Simulation summary

With r²SCAN, we obtain for Mn2Rh9Ir in P4/mmm a size of the spin moment per manganese atom with spin-orbit interaction included of 3.73 μ_B. Calculations on tetragonal Eu2GeMoO8 in I-4 with r²SCAN yield a mean Bader charge on europium atoms of 2.18 e, a mean Bader charge on germanium atoms of 2.45 e, a mean Bader charge on molybdenum atoms of 2.80 e and a mean Bader charge on oxygen atoms of -1.20 e. With r²SCAN, we obtain for CaAu2Zn2 in I4/mmm (remark: metallic, and in good metals electrons carry most of the heat) a B/G of 4.95, a speed of longitudinal sound waves of 3.24 km/s, a transverse elastic wave velocity v_t of 1.29 km/s, an average elastic wave velocity v_m of 1.47 km/s, a θ_D of 161 K and a κ_L,min of 0.44 W m⁻¹ K⁻¹. With r²SCAN, we obtain for the 193Ir Mössbauer spectrum of orthorhombic AlGaIr2Mn2Ti2 in C222 an iridium isomer shift referenced to metallic iridium of 0.83 mm/s. Calculations on Ag3ZrF7 in Cm with r²SCAN yield a principal EFG component V_zz at the Zr site of 2.49 ×10²¹ V/m², a quadrupole asymmetry parameter for zirconium of 0.67, a magnitude of C_Q(Zr) of 10.6 MHz and a highest-frequency Zr NQR line of 2.97 MHz. With r2SCAN+rVV10, we obtain for Rb2YbMgSb2 in P-4m2 an average QTAIM atomic volume of Rb of 32.7 Å3, an average QTAIM atomic volume of Yb of 19.9 Å3, an average QTAIM atomic volume of Mg of 9.3 Å3 and an average QTAIM atomic volume of Sb of 61.4 Å3. With r²SCAN, we obtain for YMg4Cu2 in P42/mnm a per-atom electron population of the occupied Y(4d) states of 2.5, a centroid of the occupied Y 4d PDOS (E_F = 0) of -1.63 eV, a per-atom electron population of the occupied Cu(3d) states of 9.8 and a centroid of the occupied Cu 3d PDOS (E_F = 0) of -3.17 eV. With r2SCAN+rVV10, we obtain for Tl3Mn2HfTe6 in C2/m a magnitude of C_Q(Hf) of 88.1 MHz and a highest-frequency Hf NQR line of 18.9 MHz.